Computed values

In3BP2Sb2 in Cm / DFT (r2SCAN) / lowest optical phonon at the zone centre (negative if imaginary): -237.0 cm⁻¹
zincblende zinc selenide, uniaxial [110] strain of +1.5% / DFT (PBEsol) / calculated smallest direct gap: 1.179 eV; vs observed: unstrained ZnSe (cubic, F-43m): band gap 2.67 eV (300 K)
BaSrAgBi in No. 216, biaxially strained by +3% in the (111) plane / DFT (PBEsol) (remark: without LO-TO splitting) / highest zone-center phonon frequency: 102 cm-1
Mg3ZnO4 in Pm / MACE-MPA-0 (machine-learned potential) / volume: 12 Å³/atom
AgCuAl<sub>2</sub>S<sub>4</sub> in No. 121 / HISS / calculated band gap: 3.3 eV
Ni<sub>4</sub>NbWAl<sub>6</sub> in No. 12, at the lattice parameters of Ti<sub>4</sub>NbWAl<sub>6</sub> / hybrid DFT (HSE06) (remark: without LO-TO splitting) / highest zone-center phonon frequency: 344 cm-1
Zn<sub>3</sub>Hg<sub>3</sub>Se<sub>5</sub>Te in No. 156 / PET-OMAD-S (machine-learned potential) / shear modulus (Hill average): 18.24 GPa / Young's modulus (Hill average): 48.96 GPa / elastic constant C11: 74.78 GPa / elastic constant C12: 36.33 GPa / elastic constant C13: 37.26 GPa / elastic constant C33: 98.02 GPa
TeSO<sub>6</sub> in No. 148, at the lattice parameters of TeSeO<sub>6</sub> / DFT (r2SCAN) (remark: doubtful) / mean electronic relative permittivity: 6.044 / long-wavelength refractive index (mean over directions): 2.458
Pb<sub>2</sub>AlNbO<sub>6</sub> in No. 225 / hybrid DFT (HSE06) / formation energy: -2.2 eV/atom
NaLiSrSiO<sub>4</sub> in No. 82, biaxially strained by -1% in the (001) plane / DFT (r2SCAN) / lattice constant a: 5.294 Å / lattice constant c: 6.757 Å / density: 3.676 g/cm³ / mean distance to the nearest neighbour: 1.870 Å / shortest distance from Si to its first shell of neighbours: 1.642 Å / longest distance from Si to its first shell of neighbours: 1.642 Å
ZrV in No. 129 / DFT (r2SCAN) / volume: 18 Å³/atom
SrMnRuAs2 in F222 / SevenNet-0 (machine-learned potential) (remark: not the ground state) / volume: 20 Å³/atom
CsAuO<sub>2</sub> in No. 12 / PBEsol+D3(BJ) (remark: doubtful: it relaxed to a cell whose proportions differ from the given one's by over 8%) / hole mass (harmonic mean over directions): 1.351 m_e
Ga<sub>5</sub>P<sub>2</sub>AsBi<sub>2</sub> in No. 5 / hybrid DFT (HSE06) / mean electron effective mass: 0.03 m_e
La2Ni3Si in P-6m2 / DFT (PBEsol) / resistivity times mean free path, ρλ (in the basal plane): 16.02 10⁻¹⁶ Ω m² / resistivity times mean free path, ρλ (along c): 31.09 10⁻¹⁶ Ω m² / Poisson's ratio (Hill average): 0.361 / longitudinal speed of sound in a polycrystal: 4.474 km/s / transverse speed of sound in a polycrystal: 2.087 km/s / elastic Debye temperature: 261.8 K
In2Ga2PSb3 in P3m1, +0.8% uniaxial strain along [0001] / DFT (r2SCAN) / energy relative to the unstrained cell: 0.611 meV/atom / uniaxial stress, positive in tension: 0.821 GPa